Simulation summary

Formula & Space group & System & Theory & Remark & Result \\
\hline
SrMg$_5$P$_4$ & No. 164 & - & DD-RSH-CAM with spin-orbit coupling & - & calculated E$_g$^dir − E$_g$ (DD-RSH-CAM) 0.72 eV \\
ZnS & No. 62 & (111) face & r2SCAN+D4 & perhaps lowered by a distortion & E$_{surf}$ 0.41 J/m² \\